Calculated properties

Q: What does r2SCAN+D3(BJ) give for hexagonal vanadium disulfide (P6_3mc)?
A: The volume is 17.0 Å³/atom.

Q: What does r²SCAN give for orthorhombic Hf2PdN (Cmcm)?
A: The longest distance from Pd to its first shell of neighbours is 3.395 Å.

Task: estimate the SevenNet-0 (machine-learned potential) result for ReFe2Al (F-43m) (on the lattice of MnFe2Al).
Answer: shear modulus (Hill average) 31.79 GPa, Young's modulus (Hill average) 91.13 GPa, elastic constant C11 232.9 GPa, elastic constant C12 226.0 GPa, elastic constant C44 90.14 GPa and Poisson's ratio (Hill average) 0.433

Q: What does r²SCAN give for Zn2SiAs3 (Cm)?
A: The mean distance from the Si site to its 4 nearest neighbours is 2.350 Å.

Q: What does HISS give for KSbF6 (R-3)?
A: The volume is 16.0 Å³/atom.

Q: What does rev-vdW-DF2 give for monoclinic TaSn3S4Te4 (Pm)?
A: The volume is 29.7 Å³/atom.

Task: estimate the TM result for hexagonal UCoGa (P-62m) (+0.8% biaxial strain in the (0001) plane).
Answer: density of states within about 0.2 eV of the Fermi level 1.089 states/eV per atom, spin polarisation near the Fermi level 33.80 % and largest spin moment on one atom 1.553 μB

Q: What does B1WC give for trigonal Mg2Hg3ZnS6 (P3m1)?
A: The volume is 23.2 Å³/atom.

Q: What does HISS give for BaZnC2O6 (R-3m)?
A: The calculated band gap is 6.19 eV.

Task: estimate the r²SCAN result for TaNb7 (Immm).
Answer: density of states within about 0.2 eV of the Fermi level 1.436 states/eV per atom

Q: What does LDA give for K4Cu2AsSb (Amm2)?
A: The hole mass (harmonic mean over directions) is 1.359 m_e.

Task: estimate the r²SCAN result for tetragonal Fe2AuCo2NiGa2 (P-4m2) (remark: doubtful: it relaxed to a cell whose proportions differ from the given one's by over 8%).
Answer: volume 12.7 Å³/atom

Task: estimate the PBEsol result for zinc-blende BeS (F-43m) (+2% biaxial strain in the (001) plane).
Answer: volume 14.5 Å³/atom

Q: What does HSE06 give for tetragonal Sr2Ag2MnO2Se2 (I4/mmm)?
A: The density of states within about 0.2 eV of the Fermi level is 0.042 states/eV per atom, the spin polarisation near the Fermi level is 31.14 % and the largest spin moment on one atom is 4.270 μB.

Q: What does rVV10 give for C18H8N4O2 (C2/m) (remark: doubtful)?
A: The electron effective mass is 1.32 m_e.

Q: What does PBEsol give for hexagonal Ti4ZrSiN2 (P-6m2)?
A: The density of states within about 0.2 eV of the Fermi level is 0.686 states/eV per atom.